| formula | case | method | remark | log10 of the attempt frequency for reaction from the adsorbed state in s⁻¹ at 250 °C | log10 of the surface reaction rate constant relative to the adsorbed state, k in s⁻¹, T = 250 °C |
|---|---|---|---|---|---|
| bare W(110) | reaction [C2H5O]* + Hf(NMe2)4 → NMe2* + [C2H5O]Hf(NMe2)3 (Hf(NMe2)4 = tetrakis(dimethylamido)hafnium) at a full inhibitor layer of ethanol (bound by EtOH → C2H5O* + ½ H2; 6.7 per nm²), 1.48 nm² cell, gas at 10 Pa | transition-state theory on r2SCAN+rVV10 | not checked against measurements; an inhibitor lifts off the surface, over an unknown barrier; an unconfirmed saddle; with estimated vibrations | 8.5 | -13.6 |
| pristine Ru(0001) | reaction Hf(NEtMe)4 → Hf(NEtMe)3* + NEtMe* (Hf(NEtMe)4 = tetrakis(ethylmethylamido)hafnium) at a full inhibitor layer of butylphosphonic acid (bound by BuPO3H2 → PC4H10O3* + ½ H2; 5.7 per nm²), less one molecule per cell,, at a gas pressure of 10 Pa, in a 1.57 nm² simulation cell | transition-state theory on r2SCAN+rVV10 | not checked against measurements; a surface atom is drawn up, over an unknown barrier; from a constrained structure, not a true saddle; the reference layer relaxed to a lower form; with estimated vibrations | 9.7 | -53.9 |
| amorphous Si3N4 with 4.3 NH2 and 4.3 NH per nm² | reaction [C2H3O2]* + Ru(cymene)(chd) → [C2H3O2]Ru(cymene)* + chd (Ru(cymene)(chd) = (1,3-cyclohexadiene)(p-cymene)ruthenium) at a full inhibitor layer of acetic acid (bound by AcOH + NH2* → C2H3O2* + NH3; 4.3 per nm²), less one molecule per cell,, 1.16 nm² cell, gas at 10 Pa | transition-state theory on r2SCAN+rVV10 | not checked against measurements; from a constrained structure, not a true saddle; its edge-sharing tetrahedra may be unusually reactive; one patch of a glass that a learned potential made; the slab has a lower form; the true top may be higher; with estimated vibrations | 14.2 | -17.3 |
| a-SiO2 slab with 4.1 surface OH per nm² | reaction [C5H9O2]* + Hf(NMe2)4 → NMe2* + [C5H9O2]Hf(NMe2)3 (Hf(NMe2)4 = tetrakis(dimethylamido)hafnium) at a full inhibitor layer of pivalic acid (bound by tBuCOOH + OH* → C5H9O2* + H2O; 2.8 per nm²), at a gas pressure of 10 Pa, in a 1.45 nm² simulation cell | transition-state theory on r2SCAN+rVV10 | not checked against measurements; an unconfirmed saddle; one patch of a glass that a learned potential made; the slab has a lower form; with estimated vibrations | 7.8 | -8.0 |